Calculated properties

According to r2SCAN, Cu2Au4O3 (space group No. 134) has a calculated smallest valence-to-conduction band separation at the same k-point of 0.40 eV.
According to HSE06, CaBi(AsO4)Cl2 (space group No. 2) has a calculated band gap of 4.58 eV.